DFT results

At the DFT (r2SCAN) level, Hf2C3 [#63] shows a volume of 11.4 Å³/atom. According to DFT (PBEsol), SrMoTeO6 [P312] (on the lattice of SrMnTeO6) has a mean distance to the nearest neighbour of 1.986 Å and a mean distance from the Mo site to its 6 nearest neighbours of 1.919 Å. According to DFT (r2SCAN), YScSe2O6F2 [#6] (+0.8% biaxial strain in the (010) plane) has a volume of 15.7 Å³/atom. At the HSE06+D3(BJ) level, Bi6S2Te7 [#12] (-4.5% biaxial strain in the (100) plane) shows a calculated smallest direct gap of 1.058 eV. According to hybrid DFT (HSE06), CsMg3CdP3 [Pmm2] (on the lattice of CsMg3CdAs3) has a calculated band gap of 2.02 eV. As measured, SiO2 (amorphous) has an electron mass of 0.5 m_e (film, tunnelling effective mass, thermally grown thin oxide, Fowler-Nordheim tunnelling). At the DFT (PBEsol) level, low cristobalite (silicon dioxide) shows a mean electron effective mass of 0.54 m_e. According to DFT (PBEsol), WSi7C8 [#156] has a density of states within about 0.4 eV of the Fermi level of 0.119 states/eV per atom. According to DFT (r2SCAN), Sn4Zr4CN [C2/m] has a volume of 19.4 Å³/atom. According to DFT (PBEsol), TiNb2Mn3 [#123] has a largest spin moment on one atom of 0.000 μB. At the TM level, BaPtBiO6 [#163] (remark: doubtful: it includes the strain energy of another functional's geometry) shows an energy relative to the P312 order of -0.707 meV/atom. According to rSCAN, TlAlPo2 [#140] (+4.5% biaxial strain in the (001) plane) has a volume of 36.5 Å³/atom. According to hybrid DFT (HSE06), In2GaP2As [#8] has a volume of 24.7 Å³/atom. At the hybrid DFT (HSE06) level, CsRbCaH4 [#63] shows a calculated smallest direct gap of 4.142 eV. According to DFT (r2SCAN), La4InSbSe2 [P2/m] has a density of states within about 0.2 eV of the Fermi level of 0.382 states/eV per atom, a shear modulus (Hill average) of 28.96 GPa, a Young's modulus (Hill average) of 74.21 GPa, a Poisson's ratio (Hill average) of 0.281, a longitudinal speed of sound in a polycrystal of 3.934 km/s and a transverse speed of sound in a polycrystal of 2.170 km/s. At the DFT (r2SCAN) level, Hf4B3C [#221] shows a reflectance at 589 nm of 55.23 %, a refractive index at 589 nm of 1.616, a refractive index at 193 nm of 1.977 and an extinction coefficient at 193 nm of 1.754. According to DFT (r2SCAN), Ti3In [P4/mmm] (remark: doubtful: the cell is unstable against strain in DFT) has an elastic constant C11 of 98.48 GPa, an elastic constant C12 of 137.7 GPa, an elastic constant C13 of 105.9 GPa, an elastic constant C33 of 121.0 GPa and an elastic constant C44 of 95.10 GPa.